FeTi2Si2 (space group P4/mbm); rev-vdW-DF2; electronic density of states near the Fermi level (within about 0.2 eV) 0.667 states/eV per atom; spin polarization near the Fermi level 6.29 %; maximum local spin moment 1.432 μ_B
rhombohedral Mo₆V(101̄1) surface (space group R3̄m, #166), 7.5 Å film; r2SCAN+rVV10; electronic density of states near the Fermi level (within about 0.2 eV) 0.814 states/eV per atom